With HISS, we obtain for a near-interface Ge vacancy in GeO2/Ge(001) (5.1 Å on the Ge side of interface 1, site bonded to 4 Ge atoms) (remark: one site in one model; one charge is only metastable; a nearby site is lower; a lower state of another sort isn't counted; not converged with the cell's size; the same calculation in HSE06 missed its lab check) a (-3/-4) charge transition level above the Ge VBM of 1.26 eV.